Computed values

At the r²SCAN level, Pd4Zn3In (space group R-3m) (remark: elastically unstable) shows a density of 10.3 g/cm³.
According to r2SCAN+rVV10, MgBi4S7 (space group Cm) has a density of 6.11 g/cm³.